Simulation summary

hexagonal NiSrO$_3$ / DFT (PBEsol) / lowest zone-center optical phonon frequency (negative if imaginary): -56.87 1/cm
Ni$_5$Li (#65) / MACE-MPA-0 (machine-learned potential) / lowest zone-center optical phonon frequency (negative if imaginary): 165.3 1/cm
Cu$_3$Nb$_4$ (#191) / HISS / lowest zone-center optical phonon frequency (negative if imaginary): 111.2 1/cm
AlCu$_2$Nb (#123) / hybrid DFT (HSE06) / lowest zone-center optical phonon frequency (negative if imaginary): 143.3 1/cm
AlHf$_3$ (#223) / PET-OMat-S (machine-learned potential) / lowest zone-center optical phonon frequency (negative if imaginary): 77.06 1/cm
RuTiBa$_2$O$_6$ (#123) / MACE-MPA-0 (machine-learned potential) / lowest zone-center optical phonon frequency (negative if imaginary): -193.0 1/cm
PdSr$_3$Na (#107) / PET-MAD-S 1.6 (machine-learned potential) / lowest zone-center optical phonon frequency (negative if imaginary): 60.20 1/cm
AlNi$_5$ (#59) / MACE-MPA-0 (machine-learned potential) / lowest zone-center optical phonon frequency (negative if imaginary): 85.87 1/cm
Mn$_2$Ba$_3$O$_5$ (#71) / CHGNet 0.3.0 (machine-learned potential) (remark: doubtful: it relaxed to a cell whose proportions differ from the given one's by over 8%) / lowest zone-center optical phonon frequency (negative if imaginary): -68.63 1/cm
Al$_3$Fe$_4$Mn (#123) / DFT (r2SCAN) (remark: doubtful: it relaxed to a cell whose proportions differ from the given one's by over 8%) / lowest zone-center optical phonon frequency (negative if imaginary): 93.40 1/cm
Ga$_2$NSb (#156) / DFT (PBEsol) / lowest zone-center optical phonon frequency (negative if imaginary): 46.87 1/cm
NiIrMnTi (#131) / PET-OMat-S (machine-learned potential) / lowest zone-center optical phonon frequency (negative if imaginary): 102.0 1/cm
ordered YSc$_{0.5}$Al$_{0.5}$N$_2$ (#25) / PET-OMat-S (machine-learned potential) / lowest zone-center optical phonon frequency (negative if imaginary): -247.8 1/cm
ZrVCu2Ge4 (P4mm) / PET-OMat-S (machine-learned potential) / lowest zone-center optical phonon frequency (negative if imaginary): 91.86 1/cm
AuFe$_2$Y$_3$ (#123) / PET-OMat-S (machine-learned potential) / lowest zone-center optical phonon frequency (negative if imaginary): 46.32 1/cm
MoTa$_2$Cd (#123) / PET-MAD-S 1.6 (machine-learned potential) / lowest zone-center optical phonon frequency (negative if imaginary): 101.1 1/cm
KLaZr2O6 (C2/m) / SevenNet-l3i5+D3(BJ) (machine-learned potential) / lowest zone-center optical phonon frequency (negative if imaginary): -31.65 1/cm
Ir$_2$LaAsSi (#107) / PET-OMat-S (machine-learned potential) / lowest zone-center optical phonon frequency (negative if imaginary): 88.44 1/cm
ordered Hf$_{0.75}$Ti$_{0.25}$Pd$_3$ (#164) / DFT (PBEsol) / lowest zone-center optical phonon frequency (negative if imaginary): 71.49 1/cm
Sc$_5$AsTe$_4$ (#71) / DFT (PBEsol) / lowest zone-center optical phonon frequency (negative if imaginary): 24.98 1/cm
NiAu$_5$P (#123) / DFT (PBEsol) / lowest zone-center optical phonon frequency (negative if imaginary): 51.01 1/cm
Li$_6$TeO$_6$ (#148) / DFT (PBEsol) (remark: doubtful) / lowest zone-center optical phonon frequency (negative if imaginary): -71.96 1/cm / average ε$_∞$: 2.885 / directionally averaged long-wavelength refractive index: 1.699 / signed birefringence (n$_ε$ − n$_ω$): -0.024
ordered In$_{0.5}$Al$_{0.5}$As (#156), constrained to the InAlP$_2$ lattice / DFT (PBEsol) / lowest zone-center optical phonon frequency (negative if imaginary): 17.27 1/cm
AgNa$_2$F$_3$ (#164) / DFT (PBEsol) / lowest zone-center optical phonon frequency (negative if imaginary): 69.18 1/cm / average ε$_∞$: 2.573 / directionally averaged long-wavelength refractive index: 1.604
C$_{15}$Bi$_2$O$_{15}$W$_3$ (#2), at p = 1 GPa / rVV10 (remark: doubtful: the cell isn't fully relaxed) / lowest zone-center optical phonon frequency (negative if imaginary): 17.77 1/cm
Cd4MnPd5 (P4/mmm) / SevenNet-l3i5 (machine-learned potential) (remark: not the ground state) / lowest zone-center optical phonon frequency (negative if imaginary): 37.55 1/cm
SrCs$_2$S$_2$O$_8$ (#166) / DFT (LDA) / lowest zone-center optical phonon frequency (negative if imaginary): -50.61 1/cm
ScInAl2N4 (P3m1), -1% uniaxial strain along [0001] / DFT (PBEsol) / lowest zone-center optical phonon frequency (negative if imaginary): 85.68 1/cm / average ε$_∞$: 5.923 / directionally averaged long-wavelength refractive index: 2.434
La2OsFeSi4 (Amm2) / PET-OMat-S (machine-learned potential) / lowest zone-center optical phonon frequency (negative if imaginary): 100.5 1/cm
CaIn3 (Pm-3m) / MACE-MPA-0 (machine-learned potential) / lowest zone-center optical phonon frequency (negative if imaginary): 65.33 1/cm
Ga$_2$Ir$_3$Sr (#191) / PET-OMAD-S (machine-learned potential) / lowest zone-center optical phonon frequency (negative if imaginary): 31.32 1/cm
Cu$_3$RhLa$_4$ (#25) / DFT (PBEsol) / lowest zone-center optical phonon frequency (negative if imaginary): 33.50 1/cm